formula, case, functional, remark, result
"clean (010)-oriented NiSi surface (Pnma convention, b shorter than a and c)", "surface Ni atom (bonded to H and 4 Si, and to Si of the adsorbate; 0.2 Å above the adsorbate-free surface's top heavy atom) beside intact adsorbed SiH4, adsorbate coverage of 0.89 per nm²", r2SCAN ΔSCF on r2SCAN+rVV10 geometries, "its lab check passed, but had no case like this; the thin slab distorts; the surface is metastable, as it has a lower form; at best metastable, as a reacted form is lower", Ni 2p3/2 CLS relative to the substrate component -0.33 eV; initial-state part of BE(Ni 2p3/2) − BE(substrate Ni 2p3/2) -0.34 eV; final-state relaxation term in BE(Ni 2p3/2) − BE(substrate Ni 2p3/2) 0.01 eV
gaseous bis(1-dimethylamino-2-propoxo)nickel (Ni(dmap)2), "Ni atom (bonded to 2 O and 2 N), single molecule in vacuum", RPBE ΔSCF on r2SCAN+rVV10 geometries, "its lab check passed, but lacked some of these elements; functionals disagree widely; less sure for a transition metal in a compound", shift in Ni 2p3/2 core ionisation energy relative to nickel attached to 4 C in Ni(CO)₄ gas -3.02 eV
gaseous tetrakis(trifluorophosphine)nickel (Ni(PF3)4), "Ni atom (bonded to 4 P), single molecule in vacuum", RPBE ΔSCF on r2SCAN+rVV10 geometries, "its lab check passed, but lacked some of these elements; less sure for a transition metal in a compound", shift in Ni 2p3/2 core ionisation energy relative to nickel attached to 4 C in Ni(CO)₄ gas 0.09 eV
gaseous bis(acetylacetonato)nickel (Ni(acac)2), "Ni atom (bonded to 4 O), single molecule in vacuum", PBEsol ΔSCF on r2SCAN+rVV10 geometries, "its lab check passed, but lacked some of these elements; functionals disagree widely; less sure for a transition metal in a compound", shift in Ni 2p3/2 core ionisation energy relative to nickel attached to 4 C in Ni(CO)₄ gas -2.35 eV